Q: What does PBE0-D3(BJ) give for gaseous MoF4(OH)?
A: The shortest Mo-F bond length (center to ligand) is 1.809 angstrom, the maximum Mo-F distance between the central atom and its ligands is 1.883 angstrom, the Mo-L bond length (L bound through O) is 1.835 angstrom, the central Mo atomic charge from intrinsic atomic orbitals is 2.08 e and the atoms-in-molecules (AIM) charge of the central Mo atom is 2.84 e.

Task: estimate the r²SCAN+rVV10 result for the reaction Si-H* + ZrCl4 → Si-ZrCl3* + HCl (ligand exchange on a hydrogen-ended surface) on Si0.5Ge0.5(100)-(2×1), with one H on each dimer atom (1.22 nm² cell) (remark: one random arrangement of the alloy).
Answer: bond distance of the new Zr-Si bond in the product state 2.67 angstrom

Task: estimate the dielectric-dependent r²SCAN hybrid on r²SCAN geometries result for the 30° partial dislocation of Shockley type in gallium antimonide (GaSb) (space group F-43m) (Burgers vector 1/6⟨112⟩, line along ⟨110⟩, glide plane (111), core structure: Ga core: glide set, with its core atoms paired along the line; Sb core: glide set, unreconstructed, dipole array with cores 21 Å apart) (remark: not checked against measurements; the cell has little or no gap, so it may not be converged; an electronic state is unsure).
Answer: average line energy of the Ga- and Sb-terminated dislocation cores, sum of core, elastic strain and fault terms 0.379 eV/Å

Q: What does RPBE//r²SCAN+rVV10 give for the reaction HCl(g) → HCl(surface, split or whole) on rearranged form of amorphous Al2O3 with OH, after adsorbing 0.9 HCl per nm² (1.11 nm² cell) (remark: not checked against measurements; a rebuilt layer, which a real surface needn't reach; one patch of a glass that a learned potential made)?
A: The average reaction energy from zero to this coverage is -0.77 eV.

Task: estimate the PBEsol on HSE06 geometries result for Sn on Ga's site next to a vacancy of Ga in wurtzite GaN (space group P63mc) (charge -1, spin 1/2, about C1 symmetry, nucleus: N with 3 Ga at 1.92 to 1.93 Å, with the most spin).
Answer: ¹⁴N Fermi contact hyperfine constant 23.4 MHz, nitrogen-14 anisotropic hyperfine parameter (A∥ − a)/2 28.3 MHz, ¹⁴N NQCC 2.17 MHz and site spin magnetisation (Voronoi-cell integration) 0.625 electrons

Task: estimate the r²SCAN+rVV10 result for m-phase ZrO<sub>2</sub> (P21/c) containing lanthanum at 3.12% and niobium at 3.12% of all cations (σ = 0, single SQS configuration, Zr<sub>30</sub>LaNbO<sub>64</sub>).
Answer: density 5.882 g/cm^3 and effective infrared-active mode frequency 340 cm⁻¹

Task: estimate the HSE06 result for amorphous indium gallium oxide (In:Ga = 1:2 in atomic ratio) with interstitial hydrogen (local coordination 2 Ga, mean of 5 sites) (remark: a learned potential made the glass; not checked against measurements; in r2SCAN it would probably ionise first at some sites).
Answer: lowest barrier for a single H hop between metal atoms, charge state -1 1.19 eV

Task: estimate the scalar-relativistic LDA result for an isolated pair of neutral Zr and Nb atoms (lowest electronic state found, relative to the separate atoms) (remark: not checked against measurements).
Answer: interaction potential at an internuclear distance of 0.7 Å 797.7 eV, interaction potential at an internuclear distance of 0.8 Å 491.9 eV, interaction potential at an internuclear distance of 0.9 Å 302.6 eV, interaction potential at an internuclear distance of 1 Å 185.9 eV, interaction potential at an internuclear distance of 1.1 Å 113.2 eV and interaction potential at an internuclear distance of 1.2 Å 68.36 eV